With r2SCAN with HSE06 band edges, we obtain for Va_Sr in α-Sr3(PO4)2 (R-3m, No. 166) (crystallographic site 6c, frac. coords. [0, 0, 0.21]) (remark: further charges may be stable) a number of unpaired spins in charge state -1 of 1 and a number of unpaired spins in charge state -2 of 0.00.
Calculations on C on O's site in RbZn2(HPO4)(PO4) (P-1) (site 2i at 0.43 0.7 0.55) with r2SCAN with HSE06 band edges yield a number of unpaired spins in charge state +2 of 0.00, a number of unpaired spins in charge state +1 of 1, a number of unpaired spins in charge state 0 of 0.00, a number of unpaired spins in charge state -1 of 1 and a number of unpaired spins in charge state -2 of 0.00.
With r2SCAN+rVV10 with HSE06 band edges, we obtain for Cd_i in ordered Mg0.2Cd0.8S (I-4, No. 82) a number of unpaired spins in charge state +2 of 0.00, a number of unpaired spins in charge state +1 of 1 and a number of unpaired spins in charge state 0 of 0.00.
Calculations on I_Se in LiGeSe2 (P-1, No. 2) (crystallographic site 2i, (x, y, z) = (0.26, 0.66, 0.07)) with r2SCAN with HSE06 band edges yield a number of unpaired spins in charge state +1 of 0.00, a number of unpaired spins in charge state 0 of 1 and a number of unpaired spins in charge state -1 of 0.00.
With r2SCAN with HSE06 band edges, we obtain for Va_B in CuBSe2 (Pna2_1, No. 33) a number of unpaired spins in charge state 0 of 1, a number of unpaired spins in charge state -2 of 1 and a number of unpaired spins in charge state -3 of 0.00.
With r2SCAN with HSE06 band edges, we obtain for Va_Ca in orthorhombic CaTiO3 (Pnma, No. 62) (remark: By its imaginary polar vibration the perfect crystal would distort at 0 K, and these numbers are for the undistorted form) a number of unpaired spins in charge state +4 of 0.00, a number of unpaired spins in charge state +3 of 1, a number of unpaired spins in charge state +2 of 0.00 and a number of unpaired spins in charge state -2 of 0.00.
Calculations on Va_Ge in chalcopyrite BeGeP2 with r2SCAN with HSE06 band edges (remark: further charges may be stable) yield a number of unpaired spins in charge state +2 of 0.00, a number of unpaired spins in charge state +1 of 1 and a number of unpaired spins in charge state 0 of 0.00.
Calculations on a substitutional vanadium impurity at the Rh site in Sr2RhTaO6 (I4/m, No. 87) with r2SCAN with HSE06 band edges yield a number of unpaired spins in charge state +2 of 0.00, a number of unpaired spins in charge state +1 of 1, a number of unpaired spins in charge state 0 of 2 and a number of unpaired spins in charge state -1 of 3.
With r2SCAN with HSE06 band edges, we obtain for Li_Cd in ordered Cd0.75Zn0.25S (P-43m, No. 215) a number of unpaired spins in charge state +1 of 0.00, a number of unpaired spins in charge state 0 of 1 and a number of unpaired spins in charge state -1 of 0.00.
Calculations on Va_Se in AgIn5Se8 (P-42m, No. 111) (4n site at (0.28, 0.28, 0.88)) with r2SCAN+rVV10 with HSE06 band edges yield a number of unpaired spins in charge state +1 of 1 and a number of unpaired spins in charge state 0 of 0.00.
With r2SCAN with HSE06 band edges, we obtain for N_O in ordered Mg0.5Cd0.5O (R3m, No. 160) (Wyckoff position 3a (0, 0, 0.89)) a number of unpaired spins in charge state +1 of 2, a number of unpaired spins in charge state 0 of 1 and a number of unpaired spins in charge state -1 of 0.00.
Calculations on Va_Mg in MgTe (F-43m, No. 216) with r2SCAN+rVV10 with HSE06 band edges yield a number of unpaired spins in charge state -1 of 1 and a number of unpaired spins in charge state -2 of 0.00.